DFT results

[r²SCAN+U+rVV10 shifted to the HSE06 gap] Cl4Cs2I2W in I4/mmm: refractive index at 589 nm (across c) = 2.05, refractive index at 589 nm (along c) = 2.17